Simulation summary

SnCu3Cs2F12 (space group P2_1/c)
functional: r²SCAN
volume: 16.4 Å³/atom

CeKBr5 (space group C2/c)
functional: r2SCAN+rVV10
electron mass (along c): 41 m_e

Pd6VTe (space group P4/mmm)
functional: r²SCAN
nearest neighbours (Pd–Pd): 2.72 Å
nearest neighbours (V–Pd): 2.72 Å
nearest neighbours (Pd–Te): 2.80 Å

CrCoCuO4 (space group P4_122)
functional: r2SCAN+U shifted to the HSE06 gap
refractive index at 589 nm (across c): 3.03
refractive index at 589 nm (along c): 3.90

Pb2Cu(BO3)2 (space group P21/c)
functional: r2SCAN shifted to the HSE06 gap
refractive index at 589 nm (at 7° from c): 2.01
refractive index at 589 nm (along b): 2.11
refractive index at 589 nm (nearly perpendicular to the bc plane): 2.12

Cu2MgY2 (space group Cmmm)
functional: r²SCAN
states at the Fermi level per eV per atom of its element (Y 4d): 1.17
states at the Fermi level per eV per atom of its element (Cu 3d): 0.059

MoNiLi4O6 (space group C2)
functional: HSE06
calculated band gap: 2.98 eV

NpCaBr6 (space group C2/m)
functional: r2SCAN+rVV10 shifted to the HSE06 gap
refractive index at 589 nm (along b): 1.91
refractive index at 589 nm (nearly perpendicular to the bc plane): 1.96
refractive index at 589 nm (at 8° from c): 1.96

InAuNd (space group P-62m)
functional: r²SCAN
states at the Fermi level per eV per atom of its element (Nd 5d): 0.67
states at the Fermi level per eV per atom of its element (Au 5d): 0.061
states at the Fermi level per eV per atom of its element (In 5s): 0.021
states at the Fermi level per eV per atom of its element (In 5p): 0.39

PtFe4Cr (space group F-43m)
functional: r2SCAN+SOC
orbital moments (spins along a, Cr): 0.015 μB
orbital moments (spins along a, Fe): 0.040 μB
orbital moments (spins along a, Pt): 0.083 μB

InZnHfSc (space group P4mm)
functional: r²SCAN
elastic constant (C11): 136 GPa
elastic constant (C12): 63.5 GPa
elastic constant (C13): 83.9 GPa
elastic constant (C33): 110 GPa
elastic constant (C44): 66.6 GPa
elastic constant (C66): 68.7 GPa

PdFe4W (space group F-43m)
functional: r²SCAN
sizes of spin moments (with spin-orbit coupling, W): 1.06 μB
sizes of spin moments (with spin-orbit coupling, Fe): 2.51 μB
net spin moment (with spin-orbit coupling): 8.51 μB per formula unit